Crystal  Space group  System  Method  Remark  Work function [eV]  observed
MnCo₄Ni₈  C2/m, #12  (100) surface, 11.7 Å thick film  HSE  -  4.0  -
LaAgCu  C2/m  (001) surface, 11.5 Å film  HSEsol  -  3.7  -
CoAl5  P-3m1  (11-20) surface, 8.4 Å film  GGA-PBEsol  -  4.0  -
Zr₂Co₂Sn  Cmmm, #65  (100) surface, 3.9 Å thick film  v2-sregTM  -  3.9  -
FeSi2  -  (110) film, about 8 Å thick  GGA-PBEsol  -  4.8  -
Mg₂PdAu₈  C2/m, #12  (110) surface, 11.6 Å thick film  HISS  -  4.4  -
Ti₃Ru₂Cu  P4/mmm, #123  (110) surface, 8.6 Å thick film  r²SCAN+SOC  -  4.5  -
Hf2MoSi2  P4/mbm  (100) surface, 13.2 Å film  r²SCAN  -  4.1  -
PtNi4  I4/m  (110) surface, 4.0 Å film  r²SCAN  -  4.3  -
Fe₄Pt₂Pd₂Ni  C2/m, #12  (100) surface, 10.7 Å thick film  HSE  -  4.3  -
Hf2Ni4ZnGa  -  (10-10) film, about 10 Å thick, with Co for the outermost Ni  GGA-PBEsol  -  4.1  -
Ag2MoBr6  R-3  sheet, 2 layers  optB86b-vdW+SOC  -  6.0  -
BaNi₃  R3̄m, #166  (112̄0) surface, 10.2 Å thick film  HSE  doubtful: the cells may be in different spin or electronic states, so their differences needn't come from the stated change  2.7  -
Sr4Sb2N  -  (100) film, about 10 Å thick (on the ordered crystal's own axes), with P for the outermost Sb  GGA-PBEsol  -  3.1  -
Cr₂Rh₃Pt₄  C2/m, #12  (100) surface, 8.1 Å thick film  r²SCAN  not the ground state; doubtful  4.5  -
BaAgSi  Immm, #71  (100) surface, 8.9 Å thick film  HISS  -  3.0  -
InBi  -  (010) film, about 8 Å thick (on the ordered crystal's own axes), with Tl for the outermost In  WC  -  4.2  -
TiNb₂Mo₃  P4/mmm, #123  (110) surface, 9.0 Å thick film  r²SCAN  -  4.5  -
MgPt₂Ga  P6₃/mmc, #194  (101̄0) surface, 11.0 Å thick film  HISS  -  4.5  -
indium orthotantalate  Cmmm, #65  (100) surface, 10.1 Å thick film  GGA-PBEsol  -  6.5  -
strontium monogermanide  -  (001)-oriented film, approx. thickness 10 Å, Ca instead of the outermost Sr  SCAN+rVV10  doubtful  3.6  -
BaPb3  R-3m  (0001) surface, 5.7 Å film  rev-vdW-DF2  -  2.9  -
ε-FeSi-type nickel monosilicide  -  (001) surface, 6.7 Å thick film  BLYP  -  4.1  NiSi (Pnma): work function 4.82 eV
Ru3Rh2CoAl6  Immm  (001) surface, 12.5 Å film  GGA-PBEsol  -  4.8  -